Computed values

PBE+D3(BJ) predicts that In2Ga2Se3Te (P3m1) has a volume of 28.1 Å³ per atom.